| Formula | Symmetry | Method | Magnetic moment per atom [Bohr magnetons per atom] |
|---|---|---|---|
| Rb2CoS2 | Ibam | GGA-PBE | 0.00 |
| Na2PO3 | C2/m | r²SCAN | 0.00 |
| Cs2Au2Sn | I-42d | r²SCAN | 0.00 |
| MgCr7Rh2 | P4/mmm | r²SCAN | 0.00 |
| K3Ta2W2O12 | P4/mmm | r²SCAN | 0.00 |
| Na6Mn2Cl11 | P-1 | r²SCAN+U | 0.00 |
| K2AgCuSe2 | P-4m2 | r²SCAN | 0.00 |
| BaCdGe | Pnma | GGA-PBE | 0.00 |
| Ba2MgCl6 | Fm-3m | r²SCAN+rVV10 | 0.00 |
| Rb4LiAgO4 | C2/m | r²SCAN | 0.00 |
| NiCoO2 | P4/mmm | r²SCAN+U | 0.00 |
| Li5O(O2)F | P3m1 | r²SCANh | 0.00 |
| Ba3TeO6 | Fm-3m | r²SCAN | 0.00 |
| ZnNi4GeO8 | F-43m | r²SCAN+U | 0.43 |
| Tc3P | I-4 | r²SCAN | 0.00 |
| Ag2GeTe3 | Imm2 | r²SCAN+rVV10 | 0.00 |